| compound | space group | system | theory | remark | result |
|---|---|---|---|---|---|
| Cu2CrSe4 | P-42m | sheet, 2 layers | vdW-DF-cx | - | ionization potential (IP) 4.97 eV |
| ordered MoSe1.75S0.25 | R3m | 2D sheet, number of layers: 2 | LDA+SOC | doubtful | ionization potential (IP) 5.32 eV |
| TaMnGe (tantalum manganese germanide) | P-62m | (10-10) facet, film thickness 16.7 Å | HSE12s | doubtful: it includes the strain energy of another functional's geometry | surface formation energy 2.46 J/m2 |
| CaAuAl4Ge2 | R-3m | neutral Ge vacancy, 32-atom cell | HSE | - | average DOS within approximately ±0.4 eV of the Fermi level 0.155 states/eV per atom |
| Bi3SbSeTe5 | Pm | - | B3LYP | - | strong optical absorption onset E_onset at 10 μm⁻¹ 1.679 eV; 589 nm reflectivity 57.78 %; RI at 589 nm 6.765; optical constant k at λ = 589 nm 1.949; RI at 193 nm 0.722; optical constant k at λ = 193 nm 1.451 |
| B6PAs3Sb2 | P3m1 | As-site Si (site 1 of 3), on 1 of 12 sublattice sites | BEEF-vdW | doubtful: it includes the strain energy of another functional's geometry | substitutional energy 0.38 eV |
| YFeF6 (yttrium iron fluoride) | C2/m | 2D sheet, number of layers: 2 | rVV10 | - | electron affinity 7.08 eV |
| WCrFeAl | F-43m | - | PET-OMat-S (machine-learned potential) | - | longitudinal sound speed in the polycrystalline material 5.913 km/s; polycrystalline transverse sound velocity 3.264 km/s; Debye temperature (elastic) 460.4 K |
| intermetallic Mg4IrNiIn2 | P-6m2 | - | GGA-PBEsol | - | average DOS within approximately ±0.4 eV of the Fermi level 0.477 states/eV per atom |
| NaCl-type ScSe | - | (110) facet, film thickness 15.3 Å | GGA-PBEsol | - | average DOS within approximately ±0.2 eV of the Fermi level 0.655 states/eV per atom |
| intermetallic Ta6Mo5Co | Immm | - | HSE | doubtful: it includes the strain energy of another functional's geometry | ΔE_f -0.17 eV atom⁻¹ |
| CaB12Sn | Fm-3m | B-site N, on 1 of 48 sublattice sites | r²SCAN+rVV10 | - | substitutional energy 1.74 eV |
| KFeAlH6 (potassium iron aluminum hydride) | C2 | - | LDA | - | electron band mass 1.40 m₀ |
| Ba2LaNbO6 (barium lanthanum niobium oxide) | C2/m | Nb-site In, on 1 of 4 sublattice sites | r²SCAN | - | substitutional energy 8.77 eV |
| stillwellite-type PbBPO5 | - | neutral interstitial Li, 24-atom cell, chemical potentials of the pure elements | HSE | - | defect formation enthalpy ΔH_f 0.50 eV |
| intermetallic LaScZn4 | F-43m | Sc-site Y, on 1 of 4 sublattice sites | r²SCAN | - | average DOS within approximately ±0.4 eV of the Fermi level 0.595 states/eV per atom |
| V4N3 | Fmmm | - | BEEF-vdW | - | average DOS within approximately ±0.4 eV of the Fermi level 0.666 states/eV per atom |
| Cs2PdHgCl6 (cesium palladium mercury chloride) | I4/mmm | (100) facet, film thickness 14.8 Å | HSE | - | computed lowest direct band-gap energy E_dir 2.788 eV |
| PbSnS2 | - | (10-10) film, about 8 Å thick ({211} on the underlying cubic axes), with Zn for the outermost Pb | r²SCAN | - | ionization potential (IP) 4.80 eV |
| Ba2MgAl2As4 (barium magnesium aluminum arsenide) | C2/m | (010) facet, film thickness 4.0 Å | GGA-PBEsol | - | surface formation energy 0.60 J/m2 |
| Sn7Ge2Si5 | R3m | Ge-site As (next to 1 Si and 3 Sn), on 1 of 6 sublattice sites | HSE | - | substitutional energy 0.48 eV |
| Sr2CoOsO6 | I4/m | (100) surface, 5.5 Å film | PBEsol+SOC | doubtful: it includes the strain energy of another functional's geometry | surface formation energy 1.04 J/m2 |
| Pt2HfSe3Te3 | Cm | 2D sheet, 1L | r²SCAN+D3(BJ) | - | cleavage energy E_cl 0.39 J/m2 |
| pseudo-hollandite Cr5TlSe8 | - | neutral Se-site vacancy (site 4 of 4), 28-atom cell, chemical potentials of the pure elements | HSE | doubtful: it includes the strain energy of another functional's geometry | defect formation enthalpy ΔH_f 1.86 eV |